compound & symmetry & theory & remark & result \\
\hline
R-3m HgIn(11-20) on F-43m BP(110), fit 2 & - & r²SCAN+rVV10 & this method failed a lab check: work of separation & work of separation 1.41 J/m2 \\
Na3CuTa4O12 & P-4m2 & DFT-r2SCAN & - & volume 11.4 Å3/atom \\
Pm-3m ScPd3(100) on P4/mmm MnPt(001) & - & r²SCAN+rVV10 & - & work of separation 4.59 J/m2; shortest nearest-neighbor distance across the interface 2.83 Å; work function difference (ScPd3 minus MnPt) -1.03 eV \\
Hf4Ta2AlC5 & P63/mmc & DFT-r2SCAN & - & volume 13.2 Å3/atom \\
HgCd2ZnS4 & Pmn2_1 & DFT-r2SCAN & - & density 5.37 g/cm^3; E_hull (compound itself excluded from the hull) 14 meV atom⁻¹; E_coh 2.68 eV/atom \\
P-3m1 CaO2H2(0001) on F-43m CdTe(111)A, fit 2 & - & r²SCAN+rVV10 & - & work of separation 0.322 J/m2; shortest nearest-neighbor distance across the interface 2.36 Å; interface dipole Δ -1.57 eV \\
P63mc BeO(11-20) on Pnma MgB4(101), fit 2 & - & r²SCAN+rVV10 with HSE06 band edges & - & Ev(BeO) - Ev(MgB4) -5.61 eV; Ec(BeO) - Ec(MgB4) 3.31 eV \\
HfTa3N6 & P2_1/m & DFT-r2SCAN & - & K0 300 GPa \\
cubic BaS(100)/cubic CsPbF3(100) interface & - & r²SCAN+rVV10 with HSE06 band edges & - & Ev(BaS) - Ev(CsPbF3) 0.603 eV; Ec(BaS) - Ec(CsPbF3) 0.907 eV \\
SiO2(001) [P4_12_12] covered by cubic TaN(100) & - & r²SCAN+rVV10 & - & shortest nearest-neighbor distance across the interface 1.75 Å \\
tetragonal MgF2(100)/hexagonal WS2(0001) interface, lattice match 2 & - & r²SCAN+rVV10 with HSE06 band edges & - & Ev(MgF2) - Ev(WS2) -5.69 eV; Ec(MgF2) - Ec(WS2) 2.43 eV \\
tetragonal Nb3Si(120) covered by hexagonal Zr(10-10) & - & r²SCAN+rVV10 & - & work of separation 4.22 J/m2; shortest nearest-neighbor distance across the interface 2.67 Å; work function difference (Zr minus Nb3Si) -0.476 eV \\